Computed values

Compound	Space group	Theory	Result
K1 Na1 S1	Pnma	GW (G0W0 from r²SCAN)	computed band gap 4.68 eV
Ba6 Cl2 O12 Ru3	P-3m1	r2SCAN meta-GGA	electron mass m* in the basal (ab) plane 7.9 mₑ